Computed values

Calculations on ordered W0.5Mo0.5Se2 (P-6m2) (under biaxial strain of +2% in the (0001) plane, other dimensions fixed) with r²SCAN+D3(BJ) yield a reciprocal of the direction-averaged inverse hole effective mass of 0.798 mₑ, a strain-induced change in total energy of 11.96 meV atom⁻¹ and an average in-plane normal stress (+ tensile, − compressive) of 4.517 GPa.